With r2SCAN, we obtain for CsSiH2 (space group C2) a mean separation ⟨d⟩ between cesium and its 5 closest neighbors of 3.163 angstrom.